Relaxed structures from a DFT study of Cu substituting for Ni at the (111) twin boundary in MnP-type NiSi

They can include metastable forms and reference structures, such as a clean host or a free molecule. Learned potentials proposed many of the starting structures, and made any amorphous part.

A slab (CuNi119Si120), relaxed in r2SCAN with the first 42 atoms held:
240
Lattice="10.3848 6.2326 0 -7.9396 6.2326 0 0 0 37.08" pbc="T T F"
Si -6.46 6.604 17.323
Si -0.352 6.603 17.323
Si 5.756 6.603 17.323
Ni -4.723 5.061 17.432
Ni 1.385 5.062 17.432
Ni 7.494 5.061 17.432
Si -2.501 4.282 17.643
Si 3.607 4.282 17.643
Si 1.776 10.515 17.643
Ni 2.162 2.571 17.686
Si -0.055 3.265 17.675
Ni 0.33 8.804 17.686
Ni 6.438 8.804 17.686
Si -1.886 9.498 17.675
Si 4.222 9.498 17.675
Si -4.05 7.264 17.844
Si 2.059 7.263 17.844
Si 8.167 7.263 17.844
Ni 0.085 1.333 18.978
Ni -0.811 5.036 18.977
Ni 5.298 5.035 18.977
Ni -1.746 7.565 18.978
Ni 4.362 7.565 18.978
Ni 3.466 11.268 18.977
Si -4.04 7.27 20.108
Si 2.068 7.269 20.108
Si 8.176 7.269 20.108
Ni 2.168 2.575 20.275
Si -0.048 3.268 20.272
Si -2.494 4.283 20.309
Si 3.614 4.283 20.309
Ni 0.337 8.808 20.275
Ni 6.445 8.808 20.275
Si -1.879 9.5 20.272
Si 4.229 9.5 20.272
Si 1.783 10.516 20.309
Ni -4.713 5.064 20.511
Ni 1.395 5.064 20.511
Ni 7.504 5.064 20.511
Si -6.449 6.605 20.629
Si -0.341 6.605 20.629
Si 5.767 6.605 20.629
Ni -0.961 1 6.497
Ni -2.792 7.233 6.498
Ni 3.316 7.233 6.498
Ni -1.703 4.899 6.86
Ni 4.406 4.899 6.86
Ni 2.574 11.132 6.86
Si -5.632 5.254 7.184
Si 0.476 5.254 7.185
Si 6.585 5.254 7.184
Si 0.716 1.933 7.529
Si -1.793 2.802 7.473
Si 4.315 2.803 7.473
Si -1.116 8.166 7.529
Si 4.992 8.166 7.529
Si 2.484 9.035 7.473
Ni -3.953 3.65 7.609
Ni 2.155 3.649 7.609
Ni 0.324 9.882 7.609
Ni -5.075 7.37 7.869
Ni 1.033 7.37 7.869
Ni 7.141 7.37 7.869
Si -3.357 5.817 8.052
Si 2.751 5.817 8.052
Si 8.859 5.818 8.052
Ni -7.154 6.217 8.806
Ni -1.046 6.217 8.806
Ni 5.062 6.217 8.806
Ni -0.141 3.713 8.914
Ni 5.967 3.713 8.914
Ni 4.136 9.945 8.914
Si -4.02 4.027 9.793
Si 2.088 4.027 9.793
Si 0.257 10.26 9.793
Ni -2.258 2.537 9.916
Ni 3.85 2.537 9.916
Ni 2.019 8.769 9.916
Si 0.001 1.758 10.109
Si -5.479 6.99 10.11
Si 0.629 6.99 10.11
Si 6.737 6.99 10.11
Si -1.831 7.991 10.108
Si 4.278 7.991 10.109
Ni -3.24 6.22 10.315
Ni 2.869 6.22 10.314
Ni 8.977 6.22 10.315
Si -1.516 4.673 10.481
Si 4.592 4.673 10.481
Si 2.761 10.906 10.481
Ni -5.393 4.996 11.281
Ni 0.715 4.996 11.281
Ni 6.823 4.996 11.281
Ni 1.69 2.501 11.529
Ni -0.142 8.734 11.529
Ni 5.967 8.734 11.529
Si -2.161 2.815 12.206
Si 3.948 2.815 12.206
Si 2.116 9.048 12.206
Ni -0.445 1.293 12.439
Ni -2.277 7.525 12.439
Ni 3.831 7.525 12.439
Si -3.676 5.759 12.604
Si 2.432 5.759 12.604
Si 8.54 5.759 12.604
Si -6.138 6.748 12.669
Si -0.029 6.748 12.669
Si 6.079 6.748 12.669
Ni -1.429 4.984 12.79
Ni 4.679 4.984 12.79
Ni 2.848 11.216 12.79
Si 0.28 3.453 13.023
Si -1.551 9.686 13.023
Si 4.557 9.686 13.023
Ni -3.561 3.759 13.736
Ni 2.547 3.759 13.736
Ni 0.716 9.991 13.736
Ni -4.411 7.508 13.989
Ni 1.697 7.508 13.989
Ni 7.806 7.508 13.989
Si -0.323 1.557 14.73
Si -2.155 7.79 14.73
Si 3.953 7.79 14.73
Ni -6.545 6.265 14.98
Ni -0.437 6.264 14.98
Ni 5.672 6.265 14.98
Si -1.846 4.519 15.084
Si 4.263 4.519 15.084
Si 2.431 10.751 15.084
Si -4.31 5.504 15.171
Si 1.798 5.504 15.171
Si 7.906 5.504 15.171
Ni 0.403 3.722 15.307
Ni -1.428 9.954 15.306
Ni 4.68 9.954 15.307
Si 2.115 2.201 15.479
Si 0.284 8.434 15.48
Si 6.392 8.434 15.48
Ni -1.718 2.548 16.219
Ni -3.549 8.78 16.219
Ni 2.559 8.78 16.219
Ni -2.574 6.267 16.494
Ni 3.534 6.267 16.494
Ni 9.643 6.267 16.495
Ni 3.548 6.27 21.45
Ni -2.56 6.27 21.451
Ni 9.657 6.27 21.451
Ni -1.706 2.551 21.734
Ni -3.539 8.783 21.733
Ni 2.568 8.784 21.735
Si 2.128 2.2 22.476
Si 0.297 8.433 22.478
Si 6.406 8.435 22.477
Ni 0.418 3.722 22.634
Ni -1.412 9.954 22.632
Ni 4.695 9.954 22.633
Si -4.299 5.506 22.773
Si 1.808 5.508 22.773
Si 7.917 5.507 22.773
Si -1.833 4.523 22.87
Si 4.277 4.523 22.866
Si 2.445 10.755 22.872
Ni -6.535 6.267 22.98
Ni -0.426 6.267 22.978
Ni 5.682 6.268 22.976
Si -0.311 1.561 23.219
Si -2.143 7.792 23.217
Si 3.964 7.791 23.216
Ni -4.396 7.506 23.961
Ni 1.709 7.507 23.964
Ni 7.82 7.509 23.959
Ni -3.553 3.765 24.215
Ni 2.558 3.761 24.208
Ni 0.727 9.995 24.214
Si 0.297 3.452 24.922
Si -1.535 9.681 24.919
Si 4.569 9.679 24.92
Ni -1.414 4.989 25.168
Ni 4.692 4.988 25.16
Ni 2.858 11.22 25.177
Si -3.655 5.762 25.346
Si 2.444 5.758 25.339
Si 8.556 5.764 25.335
Si -6.114 6.743 25.288
Si -0.006 6.746 25.296
Si 6.104 6.742 25.289
Ni -0.422 1.295 25.513
Ni -2.254 7.522 25.51
Ni 3.854 7.52 25.507
Si -2.146 2.819 25.723
Si 3.962 2.817 25.724
Si 2.131 9.048 25.729
Ni 1.706 2.502 26.434
Ni -0.127 8.733 26.441
Ni 5.983 8.729 26.434
Ni -5.362 4.969 26.649
Ni 0.735 4.983 26.663
Ni 6.852 4.979 26.651
Si -1.512 4.688 27.478
Si 4.601 4.68 27.459
Si 2.786 10.924 27.495
Ni -3.23 6.213 27.646
Ni 2.892 6.209 27.617
Ni 9.01 6.218 27.61
Si -5.485 6.95 27.828
Si -1.811 7.956 27.831
Si 4.306 7.958 27.827
Si 0.043 1.728 27.852
Si 6.744 6.946 27.86
Si 0.63 6.956 27.871
Ni -2.243 2.498 27.984
Ni 3.857 2.503 27.998
Ni 2.037 8.733 27.995
Si -3.962 4.049 28.175
Si 2.147 4.057 28.171
Si 0.339 10.302 28.163
Ni -0.108 3.727 28.941
Ni 6.024 3.736 28.905
Ni 4.18 9.947 28.953
Ni 5.03 6.193 29.238
Ni -7.146 6.225 29.288
Ni -1.081 6.207 29.259
Si -3.19 5.779 30.034
Si 2.878 5.892 29.996
Si 9.005 5.881 29.992
Ni 7.134 7.334 30.085
Ni 1.02 7.359 30.098
Cu -5.044 7.399 30.161
Si -1.782 2.758 30.35
Si 4.373 2.958 30.334
Ni -3.913 3.571 30.335
Ni 2.19 3.619 30.34
Ni 0.382 9.846 30.325
Si 0.559 2.01 30.426
Si -1.228 8.229 30.381
Si 4.884 8.181 30.391
Si 2.516 8.99 30.357
Si 0.589 5.212 30.602
Si 6.716 5.192 30.61
Si -5.517 5.15 30.674
